DFT results

ScZrZn6 (space group Amm2)
functional: r²SCAN
Vzz at the Sc nucleus: 1.11 ×10²¹ V/m²
asymmetry parameter of the electric field gradient at Sc: 0.15
magnitude of CQ(Sc): 5.90 MHz
highest ν_NQR(Sc): 1.26 MHz
Vzz at the Zr nucleus: 5.29 ×10²¹ V/m²
asymmetry parameter of the electric field gradient at Zr: 0.07

Sc3Mg3PdAu2 (space group P-62m)
functional: r²SCAN
absorptive part of the interband relative permittivity at 0.5 eV: 69
absorptive part of the interband relative permittivity at 0.75 eV: 49
absorptive part of the interband relative permittivity at 1 eV: 34
absorptive part of the interband relative permittivity at 1.25 eV: 23
absorptive part of the interband relative permittivity at 1.5 eV: 27
absorptive part of the interband relative permittivity at 2 eV: 13

Li4CrSbO6 (space group C2)
functional: r²SCAN+U
average QTAIM charge of Li: 0.90 e
average QTAIM charge of Cr: 1.83 e
average QTAIM charge of Sb: 3.00 e
average QTAIM charge of O: -1.41 e

Li2MnScS4 (space group P2/m)
functional: r²SCAN
net spin moment: 0.50 Bohr magnetons per atom

NiMn(PO4)2 (space group R3)
functional: r²SCAN+U
C15: -1.2 GPa

CaSn2Se4 (space group Cmcm)
functional: r²SCAN+rVV10
CIELAB lightness L*: 64
colour parameter a*: 1
b* (CIELAB color): -9
metric chroma C*ab: 9

Zr6InAl (space group Pm-3)
functional: r²SCAN
number of 4d electrons per zirconium atom in filled states: 3.1
zirconium 4d band centre (filled states only, Fermi level at zero): -1.47 eV
number of 5s electrons per indium atom in filled states: 1.1
indium 5s band centre (filled states only, Fermi level at zero): -6.39 eV
number of 5p electrons per indium atom in filled states: 2.5
indium 5p band centre (filled states only, Fermi level at zero): -2.33 eV

Ti15VO24 (space group P1)
functional: r²SCAN+U
incompressibility: 194 GPa

Y2Te3 (space group R-3)
functional: r²SCAN+rVV10
shear modulus G: 21.7 GPa
tensile modulus: 54.1 GPa
Poisson ratio: 0.24
ρ: 5.24 g/cm3
bulk modulus: 35.2 GPa
universal elastic anisotropy index: 0.06

NbCuP2 (space group Pnma)
functional: r²SCAN
dNN(Cu–P): 2.37 Å
dNN(Nb–P): 2.53 Å

Ba2AlS4 (space group P21/m)
functional: r²SCAN+rVV10
shear modulus G: 19.6 GPa
tensile modulus: 50.0 GPa
Poisson ratio: 0.28
ρ: 3.86 g/cm3
bulk modulus: 33.4 GPa
universal elastic anisotropy index: 1.9

SrCaIrSi (space group R3m)
functional: r²SCAN+rVV10
ωp: 4.44 eV
root mean square (RMS) electron velocity on the Fermi surface: 5.46 ×10⁵ m/s
ρλ: 14.5 ×10⁻¹⁶ Ω m²
smallest intraband plasma frequency: 2.34 eV
largest principal plasma frequency: 5.18 eV
resistivity–mean free path product along the best axis: 11.1 ×10⁻¹⁶ Ω m²